When a 2-atom Re cluster on the hydroxylated α-Al₂O₃(0001) surface (bridging OH density 15.3 nm⁻²) (unreacted with the surface) is calculated with r2SCAN+rVV10 (remark: this method missed its lab check; may include a change of the surface itself; the flat form isn't level), the flat-lying to heaped or upright conversion energy is -0.17 eV.